[r2SCAN meta-GGA] AlIrO4 in #65: formation energy = -1.84 eV/atom
[r2SCAN meta-GGA] Zn3Ti2Se3S4 in #147: formation energy = -1.10 eV/atom
[r2SCAN meta-GGA] Ru2NbIn in #225: formation energy = -0.37 eV/atom
[r²SCANh] Ag24PdS7Br8 in #2: formation energy = -0.20 eV/atom